Computed values

Q: What does PBEsol give for LaRuNiP2 [I-4m2, no. 119]?
A: The ρλ figure of merit for basal-plane transport is 13.87 10⁻¹⁶ Ω m², the ρ_0λ along c is 18.94 10⁻¹⁶ Ω m², the Voigt-Reuss-Hill Poisson ratio ν_VRH is 0.323, the polycrystalline P-wave velocity is 5.103 km/s, the shear sound speed (polycrystalline) is 2.612 km/s and the θ_D^el is 342.3 K.